Calculated properties

Q: What does PBEsol on HSE06 geometries give for the model's 58 O atoms bonded to three Al in the amorphous Al2O3 in a stack of Ga-terminated GaAs(001)/Al2O3 heterostructure (remark: atoms' shifts narrowly missed their lab check; one small model of the interface)?
A: The site-averaged O 1s XPS binding energy shift from the mean peak position inside the amorphous Al2O3 (initial-state approximation) is -0.08 eV, the minimum O 1s binding-energy shift in the initial-state approximation, referenced to the mean line inside the amorphous Al2O3 layer is -0.91 eV and the highest initial-state contribution to the oxygen 1s binding-energy shift relative to the mean line inside the a-Al2O3 is 0.69 eV.

Q: What does PBEsol on HSE06 geometries give for the model's 10 O atoms bonded to two Ga and one Zn in the amorphous InGaZnO4 in a stack of simulation model 2 of a non-crystalline SiO2 layer over non-crystalline InGaZnO4 (remark: atoms' shifts narrowly missed their lab check; one small model of the interface)?
A: The site-averaged O 1s XPS binding energy shift from the mean peak position inside the amorphous InGaZnO4 (initial-state approximation) is -0.06 eV, the minimum O 1s binding-energy shift in the initial-state approximation, referenced to the mean line inside the amorphous InGaZnO4 layer is -0.48 eV and the highest initial-state contribution to the oxygen 1s binding-energy shift relative to the mean line inside the a-InGaZnO4 is 0.44 eV.

Q: What does r2SCAN meta-GGA give for the 11 O atoms (those within 4 Å of the defect) at an O vacancy (charge +2; the missing O was bonded to 3 In and 1 Zn; nearest metals In at 2.4 Å, In at 2.5 Å, Zn at 2.7 Å, In at 2.9 Å and Zn at 3.1 Å) in amorphous oxide with a metal composition of In:Ga:Zn = 5:1:6 (remark: not checked against measurements; a learned potential made the glass; without the cell's charged background, about 0.2 eV higher per unit of positive charge)?
A: The mean initial-state ΔEB(O 1s) relative to the same atoms with no defect is 0.22 eV.

Task: estimate the r2SCAN meta-GGA result for the 17 non-hydroxyl O atoms (those within 4 Å of the defect) at an O vacancy holding two H (charge +2; as one H on metal and a hydroxyl; the missing O was bonded to 2 In, 1 Ga and 1 Zn; nearest metals Ga at 1.7 Å, In at 2.2 Å, Zn at 2.6 Å, In at 2.7 Å and Ga at 3.7 Å) in amorphous oxide with a metal composition of In:Ga:Zn = 1:3:2 (remark: not checked against measurements; a learned potential made the glass; without the cell's charged background, about 0.2 eV higher per unit of positive charge).
Answer: mean initial-state ΔEB(O 1s) relative to the same atoms with no defect 0.21 eV

Q: What does PBEsol on HSE06 geometries give for the model's 20 O atoms bonded to four Zr in the amorphous ZrO2 in a stack of a-ZrO2/a-SiO2 stack (remark: atoms' shifts narrowly missed their lab check; one small model of the interface)?
A: The site-averaged O 1s XPS binding energy shift from the mean peak position inside the amorphous ZrO2 (initial-state approximation) is 0.16 eV, the minimum O 1s binding-energy shift in the initial-state approximation, referenced to the mean line inside the amorphous ZrO2 layer is -0.22 eV and the highest initial-state contribution to the oxygen 1s binding-energy shift relative to the mean line inside the a-ZrO2 is 0.47 eV.

Q: What does r2SCAN meta-GGA give for the 14 non-hydroxyl O atoms (those within 4 Å of the defect) at interstitial H (charge +1; as a hydroxyl; nearest metals In at 2.5 Å, In at 2.6 Å, In at 2.8 Å, In at 2.9 Å and In at 2.9 Å) in amorphous oxide with a metal composition of In:Ga:Zn = 10:1:1 (remark: not checked against measurements; a learned potential made the glass; the structure isn't a minimum in HSE06; includes a lasting rearrangement of the glass; without the cell's charged background, about 0.2 eV higher per unit of positive charge)?
A: The mean initial-state ΔEB(O 1s) relative to the same atoms with no defect is 0.02 eV.

Task: estimate the PBEsol on HSE06 geometries result for the model's 4 O atoms bonded to one Ga and one Si in the amorphous SiO2 in a stack of a-SiO2 on (-201)-oriented β-Ga2O3 (remark: atoms' shifts narrowly missed their lab check; one small model of the interface; includes this model's interface dipole).
Answer: mean initial-state O 1s binding-energy shift (relative to the mean line inside the β-Ga2O3) -0.81 eV, lowest initial-state O 1s binding-energy shift (relative to the mean line inside the β-Ga2O3) -0.99 eV and highest initial-state O 1s binding-energy shift (relative to the mean line inside the β-Ga2O3) -0.49 eV

Task: estimate the r2SCAN meta-GGA result for the 12 O atoms (those within 4 Å of the defect) at an O vacancy holding one H (charge +1; as H on metal; the missing O was bonded to 2 In and 2 Zn; nearest metals In at 2.0 Å, Zn at 2.2 Å, In at 2.3 Å, Zn at 2.6 Å and In at 3.4 Å) in amorphous oxide with a metal composition of In:Ga:Zn = 4:2:3 (remark: not checked against measurements; a learned potential made the glass; without the cell's charged background, about 0.2 eV higher per unit of positive charge).
Answer: mean initial-state ΔEB(O 1s) relative to the same atoms with no defect 0.11 eV